{"compound": "rock-salt rubidium hydride", "space_group": "Fm-3m", "system": "neutral missing Rb atom (VRb), 32-atom host supercell, H-rich regime", "method": "DFT-LDA", "remark": "doubtful: it includes the strain energy of another functional's geometry", "E_form [eV]": 2.88}
{"compound": "RbAu4In6", "space_group": "P-6m2", "system": "neutral Au-on-In antisite (AuIn) (4-fold site), 33-atom simulation cell, with respect to the elemental phases", "method": "PET-OMAD-S (machine-learned potential)", "E_form [eV]": 0.47}
{"compound": "rutile osmium dioxide", "system": "neutral B interstitial (B_{i}), 24-atom host supercell, O-rich regime", "method": "DFT-LDA", "remark": "doubtful: it includes the strain energy of another functional's geometry", "E_form [eV]": 0.78}
{"compound": "ScV2N2Br", "space_group": "P-6m2", "system": "neutral missing Br atom (Va_{Br}), 24-atom simulation cell, with respect to the elemental phases", "method": "SevenNet-0 (machine-learned potential)", "E_form [eV]": -0.98}
{"compound": "Li2ZrTeO6", "space_group": "R3", "system": "neutral Li vacancy (site 1 of 2), 40-atom cell, from the pure elements", "method": "SCAN", "remark": "doubtful: it includes the strain energy of another functional's geometry", "E_form [eV]": 5.51}
{"compound": "GaAlN2", "space_group": "P3m1", "system": "neutral missing Ga atom (VGa) (site 3 of 3), 48-atom simulation cell, with respect to the elemental phases", "method": "SevenNet-l3i5 (machine-learned potential)", "E_form [eV]": 6.99}
{"compound": "Mo2S3Se", "space_group": "P3m1", "system": "neutral missing S atom (VS) (site 2 of 3), 24-atom simulation cell, with respect to the elemental phases", "method": "LAK", "remark": "doubtful: it includes the strain energy of another functional's geometry", "E_form [eV]": 2.69}
{"compound": "Pt3Te5Se", "space_group": "R3", "system": "neutral missing Te atom (VTe) (site 2 of 3), 36-atom simulation cell, with respect to the elemental phases", "method": "MACE-MPA-0 (machine-learned potential)", "E_form [eV]": 1.62}